{"formula": "amorphous InGaZnO4 of low density (5.24 g/cm³)", "case": "O atom (bonded to 4 In; 2.92 Å from the defect) at an O vacancy (charge +2; the missing O was bonded to 2 In and 1 Ga; nearest metals In at 2.4 Å, Ga at 2.5 Å, In at 2.6 Å, Ga at 3.2 Å and In at 3.4 Å)", "xc": "LAK on r²SCAN geometries", "remark": "such values missed their lab check; a learned potential made the glass", "quadrupole coupling C_Q of ¹⁷O [MHz]": -2.40}